DFT results

| formula | space group | case | functional | remark | result |
|---|---|---|---|---|---|
| monoclinic Al7BN8 | Cm | Sr-on-B substitution (Sr_{B}), an ordered alloy | r2SCAN meta-GGA | - | number of unpaired electrons (q = 0) 1; number of unpaired electrons (q = -1) 0.0 |
| cubic ordered In0.25Al0.75As | P-43m | Ti-on-Al substitution (Ti_{Al}), an ordered alloy | r2SCAN meta-GGA | the spin is unsure | number of unpaired electrons (q = +1) 0.0; number of unpaired electrons (q = 0) 1; number of unpaired electrons (q = -1) 2; Ti site-projected magnetic moment inside the PAW augmentation sphere, defect charge 0 0.92 Bohr magnetons; Ti site-projected magnetic moment inside the PAW augmentation sphere, defect charge -1 1.51 Bohr magnetons |